crystal, symmetry, case, functional, result
Ca2Ir3AuGe4, P-4m2, -, HSE06 hybrid DFT, density of states within about 0.4 eV of the Fermi level 0.455 states/eV per atom
tetragonal scheelite LuNbO4, -, "(001) slab, 5.4 Å slab", r2SCAN meta-GGA, calculated smallest direct gap 4.667 eV
MoBrCl3, C2/m, -, HSE06 hybrid DFT, calculated band gap 1.0 eV
C, P6/mmm, "B substituting for C, 1 in 36", rev-vdW-DF2, calculated gap between filled and empty levels 0.000 eV